DFT results

K3Sc3SeS2Te3 [Cm]
functional: r²SCAN
energy of formation: -1.71 eV/atom

Mn4Pd3Fe [P4/mmm]
functional: PET-OMat-S (machine-learned potential)
energy of formation: -0.10 eV/atom

NiAuCu2 [R3m]
functional: PBEsol
energy of formation: 0.12 eV/atom

Mo5Ru3 [Cmmm]
functional: HSE06
energy of formation: 0.19 eV/atom

B5N4P [I-4]
functional: RPA@r²SCAN
energy of formation: -0.78 eV/atom

SrMgLaIn [P4mm]
functional: r²SCAN
energy of formation: -0.34 eV/atom

Ti2TaSn [Cmcm]
functional: PBEsol
energy of formation: -0.33 eV/atom

Co2Al2Si [P-3m1]
functional: MACE-MPA-0 (machine-learned potential)
energy of formation: -0.54 eV/atom